{"formula": "bare Cu(111)", "case": "reaction Ru(tmm)(CO)3 → Ru(CO)3* + tmm* (Ru(tmm)(CO)3 = tricarbonyl(trimethylenemethane)ruthenium) at a full inhibitor layer of CF3COOH (bound by CF3COOH → C2O2F3* + ½ H2; 6.1 per nm²), 1.48 nm² cell, gas at 10 Pa", "xc": "transition-state theory on rev-vdW-DF2//r2SCAN+rVV10", "remark": "not checked against measurements; a surface atom is drawn up, over an unknown barrier; from a constrained structure, not a true saddle; with estimated vibrations", "base-10 logarithm of the unimolecular rate constant from the adsorbed state in s⁻¹ at 250 °C": -18.5}